Computed values

According to HSE06 with spin–orbit coupling, InxGa1−xAs (x = 0.3125)/In0.6875Al0.25Ga0.0625As0.9375P0.0625, pseudomorphic on InP(001) has a CBM of In0.6875Al0.25Ga0.0625As0.9375P0.0625 relative to In0.3125Ga0.6875As of 0.198 eV, a VBM of In0.3125Ga0.6875As relative to In0.6875Al0.25Ga0.0625As0.9375P0.0625 of 0.185 eV, a theoretical band gap of In0.3125Ga0.6875As of 0.589 eV and a theoretical band gap of In0.6875Al0.25Ga0.0625As0.9375P0.0625 of 0.972 eV.
According to r²SCAN, RbOCN in Ima2 has an area of the smallest interface cell matching the GaN(0001) substrate to within 2% of 140 Å² and a lattice mismatch strain with the GaN(0001) substrate at the best simple match of 11.7 %.
According to r2SCAN+rVV10, the tetragonal WB(001)/tetragonal Y2BiO2(103) interface has a work of separation per unit area of 1.86 J m-2, a shortest film–substrate distance of 2.11 Å and a V_CPD of 0.896 eV.
At the r2SCAN+rVV10 with HSE06 band edges level, tetragonal Cu2HgSiTe4(103) covered by rhombohedral CsICl2(01-12) shows a VBM of CsICl2 relative to Cu2HgSiTe4 of -1.68 eV and a CBM of CsICl2 relative to Cu2HgSiTe4 of 0.828 eV.